Task: estimate the r2SCAN+rVV10 result for CdInSbSe (R3m).
Answer: lattice thermal conductivity κa at room temperature from r2SCAN BTE calculations 5.96 W/mK, r2SCAN lattice thermal conductivity κL in the b direction at room temperature from the phonon Boltzmann equation 5.96 W/mK, lattice thermal conductivity along [001] at room temperature obtained by solving the BTE with r2SCAN force constants 5.64 W/mK, mean free path above which phonons carry half of the heat at room temperature (Boltzmann transport, r²SCAN) 109.8 nm, lattice contribution to the thermal conductivity at room temperature (directional average, single isotope per element, r2SCAN + BTE) 5.91 W/mK and four-phonon contribution to the total scattering rate of heat-carrying phonons at room temperature (BTE, r2SCAN) 25.0 %